DFT results

Within optB88-vdW//rev-vdW-DF2, the reaction SiClF3* → SiClF2* + F* on Mo/Si-terminated tetragonal MoSi2(110) (remark: not checked against measurements) is found to have a reaction energy with each species adsorbed separately of -0.63 eV. Within RPBE//r2SCAN+rVV10, the etch step (*Si)(*SiH)2Si• + ClF3(g) → (*Si)(*SiH)2SiF + ClF2(g) (the dangling bond taking F from ClF3) on H-Si(110) surface with each top Si atom singly terminated (1.25 nm² surface cell) (remark: not checked against measurements; a structure isn't fully relaxed; other bonds change too) is found to have a relative energy of the separated products (separated reactants = 0) of -3.55 eV and a desorption energy E_des of the volatile product of 1.93 eV. cyclo[CH2CHCHCH2CHCHCHCH]* dissociating to cyclo[CCH2CHCHCHCHCH2CH]* + H* on the θ-phase CuAl2(101) surface with Al/Cu termination was studied in rev-vdW-DF2 (remark: not checked against measurements; the surface itself rearranges), where its reaction energy with each species adsorbed separately equals -0.01 eV. Within optB88-vdW//rev-vdW-DF2, the dissociation of adsorbed H2O into adsorbed OH and H on Cl-precovered Rh(211) (5.6 Cl atoms per nm²) (surface cell area 1.07 nm²) (remark: not checked against measurements) is found to have a reaction energy with each species adsorbed separately of 0.45 eV.